Computed values

Compound & Space group & Functional & Electron effective mass [m_e] \\
\hline
K₃Pa₂PuSe₆ & C2/m & r²SCAN+rVV10 & 6.80 \\